DFT results

r2SCAN run on CsCl-type CdHo(100) surface finished: γ_surf = 1.28 J/m^2
r2SCAN+rVV10 run on praseodymium gallium oxide Pr₃GaO₆ in Cmc2₁, orthorhombic, (021) slab finished: γ_surf = 1.45 J/m^2
r2SCAN+D4 run on VSCl in Pmmn, (001) surface finished: γ_surf = 0.11 J/m^2
r2SCAN+rVV10 run on indium tin telluride InSnTe₂ in R3̄m, rhombohedral, (101̄1) slab finished: γ_surf = 0.39 J/m^2